Simulation summary

rev-vdW-DF2 gives B_ad on the (10-11) face of Ru (1.5 boron atoms per square nanometre, energetically most favourable site) a vertical position of B above the clean surface's outermost atoms of 0.58 Å, a minimum B–Ru interatomic distance of 2.08 Å and a net charge on boron (Bader partitioning) of -0.08 e. rev-vdW-DF2 predicts that B at a subsurface interstitial site of the Al-terminated γ-phase TiAl(110) surface (indices of the four-atom cell, 1.5 B atoms/nm², most stable site up to 2.15 Å deep) has a vertical position of B above the clean surface's outermost atoms of -2.61 Å, a minimum B–Al interatomic distance of 2.09 Å, a minimum B–Ti interatomic distance of 2.13 Å and a net charge on boron (Bader partitioning) of -2.44 e.